Simulation summary

Calculations on SrGa2Al4 [Cmmm] with HSE06 yield a density of states within about 0.2 eV of the Fermi energy of 0.405 states/eV per atom.